First-principles data

Crystal  Space group  Functional  Result
Li7AuN2  Cmmm  DFT (r2SCAN)  electron band mass 0.14 m_e
Sm₃MgAlS₇  #173  DFT (r2SCAN)  energy separation between the two highest valence bands 0.00 eV
KMnBr5  P-1  hybrid DFT (HSE06)  magnitude of the largest Mn magnetic moment within atomic spheres 3.97 μB
In₂SnBi₂  #12  r2SCAN+rVV10  calculated E_gap 0.00 eV
LaCuAlSi₂  #119  DFT (r2SCAN)  partial DOS of La 5d states at E_F per eV and La atom 0.58; partial DOS of La 4f states at E_F per eV and La atom 0.14; partial DOS of Cu 3d states at E_F per eV and Cu atom 0.15; partial DOS of Al 3p states at E_F per eV and Al atom 0.16; partial DOS of Si 3p states at E_F per eV and Si atom 0.28
C₁₂H₁₅ClN₂O₂S  #2  r2SCAN+rVV10  shear modulus 5.1 GPa; Young's modulus (Y) 13.6 GPa; Poisson ratio (ν) 0.34; volumetric mass density 1.54 g/cm3; bulk modulus of elasticity 13.5 GPa; universal anisotropy index A^U 3.3
KNaNpO₃  #11  DFT (r2SCAN)  hole mass along the b-axis 3.9 m_e
VFePt₆  #123  DFT (r2SCAN)  L* (CIELAB colour) 85; CIELAB red-green coordinate a* 3; CIELAB b* 1; colour coordinate C* (CIELAB) 4
HfNbSn  #139  DFT (r2SCAN)  interband imaginary permittivity ε″ at 3 eV 15; interband imaginary permittivity ε″ at 5 eV 9.4
K6Na3GaSb4  P63/mmc  r2SCAN+rVV10 shifted to the HSE06 gap  calculated E_onset − E_g 0.13 eV; direct absorption edge (α = 10 μm⁻¹) 2.07 eV; α at 589 nm (direct transitions only) 13 per μm; ideal solar cell efficiency η (thickness L = 0.5 μm, direct absorption) 28.2 %
Y8CuTe4Se3  R-3m  r2SCAN+rVV10  shear modulus 37.5 GPa; Young's modulus (Y) 94.9 GPa; Poisson ratio (ν) 0.27; volumetric mass density 5.98 g/cm3; bulk modulus of elasticity 67.6 GPa; universal anisotropy index A^U 1.4
CePrGeBr₂  #156  r2SCAN+rVV10  Ge 4s orbital occupancy per atom 1.4; occupied Ge 4s band centre relative to the VBM -7.42 eV; Ge 4p orbital occupancy per atom 3.1; occupied Ge 4p band centre relative to the VBM -1.09 eV; Br 4p orbital occupancy per atom 5.3; occupied Br 4p band centre relative to the VBM -4.32 eV
FeRhSi  P4/nmm  DFT (r2SCAN)  stiffness coefficient c11 261 GPa; stiffness coefficient c12 226 GPa; stiffness coefficient c13 141 GPa; stiffness coefficient c33 375 GPa; stiffness coefficient c44 94.6 GPa; stiffness coefficient c66 154 GPa
RbNaCu2F6  P4/mmm  DFT (r2SCAN)  magnetic polarization J 0.18 T; spin polarization of the density of states at the Fermi level -100 %
NaAgPdSe₂  #36  DFT (r2SCAN)  r2SCAN band gap without spin-orbit coupling 0.06 eV
La₃Pt₈Sn₃  #12  DFT (r2SCAN)  NN Pt–Sn separation 2.61 Å; first-neighbor distance r(Pt–Pt) 2.70 Å; NN La–Pt separation 2.99 Å